Simulation summary

Formula  Symmetry  Case  Theory  Formation energy [eV/atom]  experiment
rhombohedral rhodium monotelluride  R-3m  -  r2SCAN+D4  -0.16  -
hexagonal W2Mo2C3  P63/mmc  -  PBEsol  -0.12  -
trigonal TlLa2I2  P-3m1  -  r2SCAN+rVV10  -1.19  -
monoclinic ScAsSe2S  P21/m  -  r2SCAN+rVV10  -1.10  -
tetragonal Be2SiC2  P-4m2  -  r2SCAN+rVV10  -0.07  -
hexagonal trifluorosulfonium tetrafluoroborate  P63mc  -  r2SCAN+rVV10  -2.37  (SF3)(BF4) (phase not stated): formation enthalpy -2025 kJ/mol (298 K)
hexagonal SnTaS2  P-6m2  -  r2SCAN  -0.94  -
orthorhombic Rb2As3  Fmmm  -  r2SCAN+rVV10  -0.54  -
cubic PtGeS  P213  -  r2SCAN+rVV10  -0.67  -
NaGa3(N3)N3  Pmn21  -  r2SCAN  -0.33  -
Bi2O2Te  I4/mmm  -  r2SCAN  -0.95  -
trigonal Hf3Ti2SnB8  P3m1  -  PBEsol  -0.99  -
BeSiS3  P42/mnm  -  r2SCAN+rVV10  -0.93  -
trigonal TmAgTe2  P-3m1  -  r2SCAN+rVV10  -1.05  -
Li5Cu2Al2  P-3m1  -  r2SCAN  -0.14  -
cubic Li8Cu16GaSi7  Fm-3m  -  r2SCAN  -0.21  -
TlTaO2F2  P21/c  -  r2SCAN  -2.85  -
CdBeO2  I-42d  -  HSE06  -1.85  -
monoclinic CsIr3Te8  Cm  without spin polarization  r2SCAN  -0.38  -
triclinic K5Ni6O12  P1  -  r2SCAN+U  -1.19  -
hexagonal Ti3Rh3SiP2  P-62m  -  r2SCAN+rVV10  -1.18  -
monoclinic KAgTa2Si4O14  Pc  -  r2SCAN  -2.82  -
La3BiO3  C2/c  -  r2SCAN  -3.07  -
Sn11GeSe24  P-3m1  -  r2SCAN  -0.39  -
cubic AcAs  Fm-3m  -  r2SCAN+rVV10  -1.78  -
Pt2WO4  C2/c  -  r2SCAN  -1.40  -
orthorhombic TlAgSc2Te4  Cmcm  -  HSE06  -0.95  -
hexagonal Ti2V2AlC3  P63/mmc  -  r2SCAN  -0.79  -
orthorhombic cesium aluminate  Cmce  -  r2SCAN0  -2.77  -
tetragonal RbCo2Sb2  I4/mmm  -  r2SCAN  -0.10  -
rhombohedral Y2SnTe4  R-3m  -  r2SCAN+rVV10  -1.21  -
monoclinic CdZn2Te3  Cc  -  r2SCAN  -0.56  -